Calculated properties

compound	space group	system	method	result
Ag4TiS4	I-42m	-	DFT-PBEsol	unit-cell edge length a 5.900 angstrom; unit cell dimension c 10.83 angstrom; ρ 5.355 g/cc; avg. NN distance r<sub>NN</sub> 2.398 angstrom; average nearest-neighbor distance around S (CN = 5) 2.467 angstrom
Mo1 Te2	-	2D form, double layer, interlayer rotation 180°, Te–Te eclipsed across the interface	rev-vdW-DF2	unit-cell edge length a 3.545 angstrom; avg. NN distance r<sub>NN</sub> 2.736 angstrom; vertical height h between the lowest and highest atoms 11.44 angstrom; centre-to-centre interlayer spacing 7.806 angstrom